We ran rSCAN on alpha-cristobalite GeO2 in P41212 (remark: doubtful: it includes the strain energy of another functional's geometry) and found that its enthalpy of formation is -1.74 eV per atom. When GeO2 (phase not stated) is measured, the formation enthalpy is -580 kJ/mol (298 K).